V3Ta2Al (space group P4/mmm, tetragonal) was studied in PBEsol (remark: without LO-TO splitting), where its maximum zone-center phonon frequency (no LO-TO splitting) equals 337 1/cm.